| Formula | Symmetry | Functional | Elastic constant C33 [GPa] | Elastic constant C44 [GPa] | Poisson's ratio (Hill average) |
|---|---|---|---|---|---|
| NbTaC | P3m1 | PBEsol | 484.4 | 107.5 | 0.284 |